LiGa2Te4 (P-3m1, #164) was studied in r²SCAN, where its heat of formation equals -0.47 eV/atom.

LiIr (P-6m2, #187) was studied in GGA-PBE, where its net magnetic moment μ equals 0.00 μ_B/atom.

Within HSE06, Rb4MgHgF8 (Cmmm, #65) is found to have a calculated smallest direct gap of 5.51 eV.

Ta5Si2Sb (I4/mcm, #140) was studied in r2SCAN+rVV10, where its mean atomic volume equals 16.7 Å³ per atom.

Na-doped SnS (10^20.2 cm⁻³) grown at 600 °C with an anion share of 0.7 was studied in HSE (33% exact exchange) defect energies in mass action, where its log₁₀(p/cm⁻³) equals 20.20, its log₁₀ of the solute saturation concentration in cm⁻³ equals 20.08 and its chemical-potential supersaturation equals 0.0512 eV.

an excess hole in strained corundum-type Al2O3 (ε = −2%, 0%) was studied in VASP (tuned hybrid, single points), where its self-trapping energy EST equals 0.654 eV, its energy barrier for hopping equals 0.295 eV and its vertical (optical) detrapping energy equals 2.60 eV.

Ti2B2C (R-3m, #166) was studied in GGA-PBEsol, where its heat of formation equals -1.04 eV/atom.

Within r2SCAN+rVV10, WS3 (100) (P2_1/m, #11) is found to have an E_vac − EF of 5.81 eV.

Within our DFT code (PBE), HfN on 2.6 nm HfO2 and 0.5 nm SiO2, oxygen plane with 3 N, second plane with 3 C and 1 vacant is found to have a VGS(th) of -0.248 V, a log₁₀(J_gate) of -3.67 A/cm², an effective work function of 3.96 eV and a work of separation (WoS) of 7.04 J m⁻².

Within r²SCAN, Hf5N6 (R-3m, #166) is found to have a net magnetic moment μ of 0.00 μ_B/atom.

NaAu4Pb (F-43m) was studied in r²SCAN, where its mean atomic volume equals 20.8 Å³ per atom.

Hf2SnC MAX phase was studied in r²SCAN, where its heat of formation equals -0.83 eV/atom.